First-principles data

PBEsol+SOC predicts that the (1 1 0) face of zircon-type O4TmV (film 5.0 angstroms in thickness) has a maximum local spin moment of 1.624 Bohr magnetons and a maximum absolute local orbital moment of 2.791 Bohr magnetons. PBEsol predicts that Cl6Cs2TiTl (R-3) has a maximum local spin moment of 0.822 Bohr magnetons. PBEsol gives a neutral F vacancy in LuF3 (Pm-3m) (32-atom cell) (remark: doubtful: the result may have an error that comes from the set-up or the analysis) a maximum local spin moment of 0.044 Bohr magnetons. PBEsol+U gives FeHg6Se18Zn11 (P31m) (remark: doubtful: the moment doesn't fit the electron count, so bands are partly filled on this k-mesh) a maximum local spin moment of 3.622 Bohr magnetons. HISS predicts that the (1 1 1) face of I6MnRb2 (Fm-3m) (film 6.4 angstroms in thickness) has a maximum local spin moment of 4.172 Bohr magnetons. HSE12 predicts that the (11-20) face of Cl6MnSnTl2 (R-3) (film 7.4 angstroms in thickness) (remark: not the ground state; doubtful: the result may have an error that comes from the set-up or the analysis) has a maximum local spin moment of 4.495 Bohr magnetons. HISS gives the (1 0 0) face of Cr2F8MnZn (C2/m) (film 6.8 angstroms in thickness) (remark: not the ground state) a maximum local spin moment of 4.351 Bohr magnetons. r²SCAN gives AgF8GaNi2 (Cmmm) a maximum local spin moment of 1.758 Bohr magnetons.